Q: What does transition-state theory on ωB97M-V//r2SCAN+rVV10 (no better than guessing on published processes) give for the initial uptake of RuO4 with no inhibitor on a-MoO3 (4.1 OH/nm², model of Mo native oxide) vs. a-SiO2 (4.1 OH/nm²) (precursor at 10 Pa) (remark: r2SCAN+rVV10 missed its lab check on sticking probabilities; first steps on ideal surfaces, not a film's selectivity; one patch of a glass that a learned potential made; the limits are for a further step that takes 1 s or no time; the slab has a lower form; this approach missed its lab check on selectivity; uptake on oxidised Mo is rough)?
A: The lower limit of log10 of the uptake rate on oxidised Mo over that on SiO2 (150 °C) is -8.2, the lower limit of log10 of the uptake rate on oxidised Mo over that on SiO2 (250 °C) is -8.8, the lower limit of log10 of the uptake rate on oxidised Mo over that on SiO2 (350 °C) is -9.3, the upper limit of log10 of the uptake rate on oxidised Mo over that on SiO2 (150 °C) is 12.5, the upper limit of log10 of the uptake rate on oxidised Mo over that on SiO2 (250 °C) is 12.7 and the upper limit of log10 of the uptake rate on oxidised Mo over that on SiO2 (350 °C) is 12.9.